First-principles data

reaction Ni(iPr-dad)2* → Ni(iPr-dad)* + iPr-dad* on Ni/Si-terminated NiSi(111) precovered with 0.6 iPr-dad per nm², 1.54 nm² cell, iPr-dad: 1,4-diisopropyl-1,4-diazabutadiene by rev-vdW-DF2 (remark: the layer rearranges into a higher form than its reference, and a lower one may exist; DFT didn't follow the whole path) => Ni-N distance in the transition state (breaking bond) 2.13 Å, magnitude of the transition state's imaginary frequency (rigid slab) 56 cm-1, net Bader charge on the adsorbate in the transition state -1.51 e, zero-point correction to the forward barrier -0.06 eV